First-principles data

When an O atom (bonded to 1 In and 3 Zn; 3.40 Å from the defect) at interstitial H (charge +1; as a hydroxyl; nearest metals Zn at 2.4 Å, Zn at 2.6 Å, Zn at 2.6 Å, Zn at 2.6 Å and Zn at 2.7 Å) in amorphous In-Zn oxide (In:Zn = 1:2) is calculated with r²SCAN (remark: such values missed their lab check; a learned potential made the glass; the structure isn't a minimum in HSE06), the C_Q (e²qQ/h) of ¹⁷O is -3.41 MHz and the asymmetry η<sub>Q</sub> of the quadrupole coupling tensor is 0.46.
When the reaction HfCp(NMe2)3 → C11H22HfN3* + H* (by C-H scission; HfCp(NMe2)3 = (cyclopentadienyl)tris(dimethylamido)hafnium) at a full inhibitor layer of aniline (bound by aniline → C6H6N* + ½ H2; 1.9 per nm²) on clean (0001) facet of Ru (1.57 nm² supercell, gas pressure 10 Pa) is calculated with transition-state theory on rev-vdW-DF2//r2SCAN+rVV10 (remark: not checked against measurements; with estimated vibrations), the Arrhenius activation energy E<sub>a</sub> with the adsorbed state as initial state, T = 250 °C is 0.48 eV, the log10 k<sub>fwd</sub> (k<sub>fwd</sub> in s⁻¹, adsorbed reactant) at 250 °C is 3.7, the common logarithm of the rate coefficient for the reverse process (per second) at 250 °C is 5.2 and the decadic logarithm of the reaction probability per incident molecule at 250 °C is -7.4.
When the gas-phase ion-pair formation e⁻ + GaCpMe → GaCp⁺ + CH3⁻ + e⁻ is calculated with ωB97M-V//ωB97X-D3(BJ) (remark: not checked against measurements), the 0 K thermochemical threshold energy is 8.34 eV.
When the gas-phase ion-pair formation e⁻ + Sb(iPr)Cl2 → Sb(iPr)Cl⁺ + Cl⁻ + e⁻ is calculated with r2SCAN-D4//ωB97X-D3(BJ) (remark: not checked against measurements), the 0 K thermochemical threshold energy is 7.61 eV.